Calculated properties

clean tungsten (110) surface, reaction Ru(tmm)(CO)3 → Ru(tmm)(CO)2* + CO* (Ru(tmm)(CO)3 = tricarbonyl(trimethylenemethane)ruthenium) at a full inhibitor layer of acetic acid (bound by AcOH → C2H3O2* + ½ H2; 7.4 per nm²), less one molecule per cell,, 1.48 nm² surface unit cell; r²SCAN+rVV10 (remark: an unconfirmed saddle; the inhibitors move aside, over an unknown barrier); Bader charge of the reacting W atom at the transition state: 0.10 e; Bader charge of the reacting Ru atom at the transition state: 0.75 e; Bader charge of the reacting C atom at the transition state: 1.10 e